HSE predicts that the (10-11) NiSn surface (P6/mmm) (8.3 Å film) has an average DOS within approximately ±0.2 eV of the Fermi level of 0.488 states/eV per atom. r²SCAN gives the (11-20) ordered Ba₀.₇₅Sr₀.₂₅ surface (P-6m2) (4.3 Å film) an E_vac − E_F of 2.3 eV. HSE predicts that the (11-20) surface of LaYGeSe (R3m) (4.2 Å film) has a conduction band minimum below the vacuum level of 2.8 eV. r²SCAN gives the (100) Ca₂Pd₃ surface (P4/mbm) (10.5 Å film) an E_vac − E_F of 3.0 eV.